First-principles data

monoclinic Ta3VO10 in Pm (at 2 GPa) was studied in PBE, where its calculated smallest valence-to-conduction band gap at the same k-point equals 1.028 eV.
In3Te2S in I4/mmm (at 3 GPa) was studied in r2SCAN, where its electronic density of states near the Fermi level (within about 0.2 eV) equals 0.391 states/eV per atom.
Within GW (G₀W₀@PBE), tetragonal HfTiZr2O8 in P-42m is found to have a calculated smallest valence-to-conduction band gap at the same k-point of 5.197 eV.
cubic TiNi5 in F-43m was studied in LDA, where its calculated density equals 8.627 g/cm³, its mean distance to the closest neighbouring atom equals 2.388 Å, its lattice parameter a equals 6.405 Å and its average distance from the Ti site to its 16 nearest neighbors equals 2.686 Å.
A 2D form of HfSSe was studied in PW91 (remark: doubtful), where its E_vac − E_VBM equals 6.0 eV.
Within PBE+U, tetragonal SrLa2MnO5 in I4/mcm is found to have a mean atomic volume of 16 Å³ per atom.
TlFeTiO4 in Pnma was studied in PBE+U, where its lattice parameter a equals 9.689 Å, its b lattice parameter equals 2.982 Å and its lattice parameter c equals 12.80 Å.
Within revPBE, tetragonal LiVF4 in I41/a (no spin) (remark: doubtful: it relaxed to a cell whose proportions differ from the given one's by over 8%) is found to have a mean atomic volume of 12 Å³ per atom.